Calculated properties

According to hybrid DFT (HSE06), the Va_O-Li_Ga complex in beta-gallium oxide (charge +2, spin 1, on the Ga site with 4 O at a mean 1.84 Å and the O site with 3 Ga at a mean 1.91 Å, about Cs symmetry, nucleus: Li with 3 O at 1.76 to 1.84 Å, part of the defect, 1.84 Å from the atom with the most spin) has a smallest-magnitude principal component of the ⁷Li HFC tensor of -1.00 MHz, a ⁷Li principal hyperfine coupling constant of intermediate magnitude of -5.77 MHz and a ⁷Li A-tensor eigenvalue with the largest absolute value of -7.52 MHz.